First-principles data

Q: What does transition-state theory on r²SCAN+rVV10 (no better than guessing on published processes) give for the initial uptake of bis(cyclopentadienyl)cobalt with no inhibitor on TiN(111) with a full O layer on the sites of the next N layer and one third of the O terminated by H, versus amorphous SiO2 (4.1 OH/nm²) (precursor supplied at 10 Pa) (remark: this method missed its lab check on sticking probabilities; first steps on ideal surfaces, not a film's selectivity; one patch of a glass that a learned potential made; the slab has a lower form; this approach missed its lab check on selectivity; uptake on oxidised TiN is rough)?
A: The orders of magnitude in uptake-rate ratio, oxidized TiN over SiO2, at 150 °C is 2.4, the orders of magnitude in uptake-rate ratio, oxidized TiN over SiO2, at 250 °C is 1.7 and the orders of magnitude in uptake-rate ratio, oxidized TiN over SiO2, at 350 °C is 1.6.